DFT results

formula	space group	method	result
BaDy₂MnO₅	Pnma, orthorhombic	r²SCAN+U	barium phonon band centre 93 1/cm; dysprosium phonon band centre 144 1/cm; manganese phonon band centre 233 1/cm; oxygen phonon band centre 367 1/cm
LiMnPO₄	Cmcm, orthorhombic	r²SCAN+U	lithium phonon band centre 355 1/cm; manganese phonon band centre 187 1/cm; phosphorus phonon band centre 640 1/cm; oxygen phonon band centre 501 1/cm